Calculated properties

Crystal & Symmetry & Method & Americium site moment [μ_B] \\
\hline
ScAmSe$_3$ & #63 & DFT-r2SCAN & 6.06 \\